{"formula": "diffusion of the Ti self-interstitial along the Σ5 (210)[001] symmetric tilt grain boundary in rock-salt TiN", "xc": "r2SCAN", "remark": "not checked against measurements", "segregation energy relative to the same defect in bulk TiN (negative = favourable) [eV]": -8.26}